Formula  Space group  Case  Theory  Remark  Result
outward diffusion of N at the Al/Ru-terminated RuAl(110) surface  -  the most weakly bound atom of an adsorbed layer of 5.3 N atoms/nm² (4 per cell), with the others left on the surface, from its most stable site 2.15 to 4.3 Å deep to that up to 2.15 Å deep  BEEF-vdW on rescaled rev-vdW-DF2 geometries  not checked against measurements  overall ΔE‡ (no ZPE correction) 1.89 eV
MgZnO2 (Pmc21) with Ce on 6.25% of the Zn sites (1.3×10²¹ cm⁻³)  -  ordered alloy, periodic array of neutral dopants, at the undoped r2SCAN lattice, no spin-orbit coupling  HSE06 on r2SCAN geometries  not checked against measurements  mean energy of the majority-spin Ce f level in the conduction band (above the valence band edge) 6.31 eV; bottom of the majority-spin Ce f level in the conduction band (above the valence band edge) 6.06 eV; top of the majority-spin Ce f level in the conduction band (above the valence band edge) 6.46 eV; filling of the majority-spin Ce f level in the conduction band 0.0 %; share on Ce of the majority-spin Ce f level in the conduction band 35 %
Hf(CH<sub>3</sub>O)<sub>3</sub>(NH<sub>2</sub>) + NH<sub>3</sub> → Hf(CH<sub>3</sub>O)<sub>2</sub>(NH<sub>2</sub>)<sub>2</sub> + CH<sub>3</sub>OH TS (protolysis, gas phase)  -  on the singlet potential energy surface  ωB97X-D3(BJ)  -  modulus of the imaginary frequency ω‡ 844 cm⁻¹; sum of Hirshfeld atomic charges Σq over the fragment from reactant 1 -0.01 e
2H-MoS<sub>2</sub>  -  pair made of substitutional O on the S site and substitutional Se on the S site (O<sub>S</sub>–Se<sub>S</sub>), 2H polytype, at the measured lattice, charge 0, C1 symmetry, atom: the defect's O, with 3 Mo as neighbours  DFT-r2SCAN  -  single-atom spring constant k<sub>max</sub> along the stiffest direction with all other atoms clamped 16.1 eV/Å²; self-force constant along the middle principal axis with the rest of the lattice frozen 13.2 eV/Å²; minimum principal value of the onsite force-constant tensor Φ<sub>ii</sub> (all other atoms clamped) 12.6 eV/Å²
oxidation of the Ge–Si bond in GeH<sub>2</sub>(OH)-SiH<sub>3</sub> (a cluster model of SiGe) by aqueous H<sub>2</sub>O<sub>2</sub> in the presence of HCl  -  stepwise oxidation mechanism, with 3 additional explicit waters, etchant as a preformed complex at 1 M  PBE0-D3(BJ)/SMD//B3LYP-D4  this method missed its lab check; the change with temperature is unreliable; ωB97M-V's barriers for Ge and SiGe are far above those from measured etch rates  log10(k<sub>Eyring</sub>/s⁻¹) per bond at 80 °C with 1 mol/L pre-associated etchant -1.4
amorphous In-Zn-O with In:Zn = 2:1  -  O atom (of a hydroxyl; neighbours Zn at 2.05 Å (which has 5 O), In at 2.20 Å (6 O); H at 0.969 Å; 0.97 Å from the defect) at interstitial H (charge +1; as a hydroxyl; nearest metals Zn at 2.4 Å, In at 2.6 Å, In at 2.8 Å, In at 2.8 Å and In at 3.4 Å), convolved with a 1 eV broadening function, energies calibrated on the observed peak of ZnO  r2SCAN with half a core hole  not checked against measurements; a learned potential made the glass; includes a lasting rearrangement of the glass  O K-edge σ<sub>abs</sub> at peak 1 of 3 0.90 Mb; X-ray absorption cross-section σ at the 2nd of 3 O K-edge peaks 0.95 Mb; O K-edge XANES peak cross-section (peak 3 of 3) 1.16 Mb
ordered In0.125Al0.875N  Cm, monoclinic  bismuth at the aluminum position, ordered alloy, Wyckoff position 2a, coordinated by 4 N at an average distance of 1.91 Å  DFT-HSE06  a charge may not be stable  minimum stable charge q<sub>min</sub> -1 e
hydroxyl-terminated monoclinic HfO<sub>2</sub>(-111) with 2.3 terminal and 2.3 bridged OH per nm²  -  band of the symmetric Hf-O stretch of OH bonded to two Hf (mixed with the bend of OH bonded to two Hf; Hf-O stretch of OH bonded to two Hf; 2 modes per cell) at the reacting site before the step O-H* + O-HfCl3* → (O)2HfCl2* + HCl (earlier: HfCl4 binds at O-H and loses Cl as HCl), 1.3 nm² surface cell  rev-vdW-DF2  such values missed their lab check in r2SCAN+rVV10; less sure, as it couples to atoms that were held  mean harmonic wavenumber weighted by IR intensity 478 cm⁻¹